First-principles data

According to transition-state theory on optB88-vdW//r2SCAN+rVV10, the reaction O-H* + Hf(MeCp)2Me(OMe) → O-Hf(MeCp)2Me* + MeOH (Hf(MeCp)2Me(OMe) = methoxo(methyl)bis(methylcyclopentadienyl)hafnium) on a-HfO2 with a surface OH coverage of 6.7 per nm² (supercell area 1.19 nm², p_gas = 10 Pa) (remark: r2SCAN+rVV10 missed its lab check on sticking probabilities; a lower path may exist; one patch of a glass that a learned potential made) has a log10 of the net rate per site in s⁻¹ at 150 °C, ignoring competing reactions of -1.5, a log10 of the net rate per site in s⁻¹ at 250 °C, ignoring competing reactions of 1.5, a log10 of the net rate per site in s⁻¹ at 350 °C, ignoring competing reactions of 1.2 and a log10 of the net rate per site in s⁻¹ at 450 °C, ignoring competing reactions of 0.6.
At the rev-vdW-DF2//r2SCAN+rVV10 level, AlCl3 adsorbed on amorphous SiO2 with 4.1 F per nm² (coverage 0.69 per nm², intact) (remark: not checked against measurements; one small patch, and a learned potential made the glass; counts from the monomer, though the vapour can be largely dimers; the surface is metastable, as it has a lower form) shows an adsorption energy, negative when adsorption is favourable of -0.70 eV.
At the HSE06 (relaxed in HSE06) level, F on O's site in amorphous In-Ga-Zn oxide (In:Ga:Zn = 1:1:4) (at an O site originally bonded to Ga at 1.85 Å, Ga at 1.85 Å, Zn at 1.92 Å, Fermi level at the conduction band minimum, against ½F2 and ½O2) (remark: a learned potential made the glass; not checked against measurements; one site in one model) shows an energy of formation for charge state +1 of -0.29 eV.
At the transition-state theory on ωB97M-V//r2SCAN+rVV10 level, the reaction SiHCl3(g) → SiHCl2* + Cl* (dissociative adsorption; SiHCl2 goes to the Ge atom and Cl to the Si atom) at the two atoms of one dimer (bare Si and bare Ge) on otherwise H-saturated Si(001)(2×1) (A = 2.36 nm² per surface cell) (remark: r2SCAN+rVV10 missed its lab check on barriers) shows a log10 of the rate constant in s⁻¹ from the adsorbed state at 800 °C of 10.4 and a log10 of the rate constant in s⁻¹ from the adsorbed state at 1000 °C of 10.6.
According to RPBE//r2SCAN+rVV10, the etch step (*Ge)2(*GeCl)GeCl → the surface without it + GeCl2(g) (GeCl2 leaving, with its neighbour's Cl; once the site has reacted with 1 Cl2) on clean Ge(100) p(2×2) with asymmetric dimers (surface area of 1.28 nm² per cell) (remark: r2SCAN+rVV10 missed its lab check on desorption; for the first to leave a perfect terrace; other bonds change too) has a ΔE_rxn including desorption of the products of 2.37 eV and a reaction energy of the product desorption step of 0.81 eV.
At the r2SCAN level, an O atom (bonded to 2 In and 2 Ga; to 1 In and 2 Ga without the defect; 2.58 Å from the defect) at an O vacancy holding one H (charge -1; as H on metal; the missing O was bonded to 3 In and 1 Ga; nearest metals In at 1.7 Å, Ga at 2.2 Å, In at 2.2 Å, Ga at 2.5 Å and Ga at 3.5 Å) in non-crystalline In-Ga oxide of metal composition In:Ga = 2:1 (remark: such values missed their lab check; a learned potential made the glass; metals trap two of the electrons, and in HSE06 such forms are almost never as stable as charge +1; the sign means little, as η is near 1) shows a ¹⁷O quadrupolar coupling constant C_Q of 2.34 MHz and an EFG asymmetry parameter η of 0.97.
According to PBE0-D3(BJ)//ωB97X-D3(BJ), the gas-phase ion-pair formation e⁻ + Zr(NMe2)3 → Zr(NMe2)2⁺ + NMe2⁻ + e⁻ (remark: not checked against measurements) has a thermochemical threshold E_th(0 K) of 8.80 eV.
At the harmonic transition-state theory on r2SCAN+rVV10//rev-vdW-DF2 level, the reaction MoH2Cp2* → MoHCp2* + H* on Si-terminated hexagonal MoSi2(10-11) (remark: the same calculation in rev-vdW-DF2 missed its lab check on barriers) shows a 200 °C forward rate constant, log10(k/s⁻¹) of 11.0, a 300 °C forward rate constant, log10(k/s⁻¹) of 11.3, a 400 °C forward rate constant, log10(k/s⁻¹) of 11.4 and a log10 of the probability of reaction per surface impingement from the gas at 300 °C of 0.0.
According to harmonic transition-state theory on optB88-vdW//rev-vdW-DF2, the reaction Mo(NH2)Br3* → MoBr3* + NH2* on Mo/N-terminated β-Mo2N(001) (remark: the same calculation in rev-vdW-DF2 missed its lab check on barriers; a reactant or product has no intact minimum; further bonds break past the saddle) has a 200 °C forward rate constant, log10(k/s⁻¹) of 2.6, a 300 °C forward rate constant, log10(k/s⁻¹) of 4.4 and a 400 °C forward rate constant, log10(k/s⁻¹) of 5.7.
At the PBE0-D3(BJ)//ωB97X-D3(BJ) level, the gas-phase dissociative electron attachment e⁻ + HfF4 → HfF3⁻ + F (remark: not checked against measurements) shows a thermochemical threshold E_th(0 K) of 5.64 eV.
According to r2SCAN+rVV10, the reaction Hf(OtBu)4 → Hf(OtBu)3* + OtBu* (Hf(OtBu)4 = tetrakis(tert-butoxo)hafnium) at a full inhibitor layer of butanal (bound by butanal → C4H7O* + ½ H2; 3.8 per nm²) on clean (0001) surface of ruthenium (A = 1.57 nm² per cell) (remark: not checked against measurements; the inhibitors move aside, over an unknown barrier) has a ΔE_TS (vs. separated reactants) of 2.03 eV, an activation barrier from the adsorbed state of 3.13 eV, a ΔE_TS, inhibited minus uninhibited surface, each at its best site of 4.47 eV and a final-state energy with products adsorbed, relative to reactants at infinite separation of 0.76 eV.
According to ωB97M(2)//PBE0-D3(BJ), the gas-phase reaction Ir(EtCp)(cod) → Ir(cod) + EtCp (cod: 1,5-cyclooctadiene) (remark: not checked against measurements; far from the other functionals) has a bond strength as the dissociation enthalpy at T = 298 K of 516.9 kJ mol⁻¹.